Zr2Ti2NbN5 in R3m, neutral Nb-on-Zr antisite (site 2 of 2), 40-atom cell, from the pure elements / PET-OMAD-S (machine-learned potential) / defect formation enthalpy ΔHf: 1.31 eV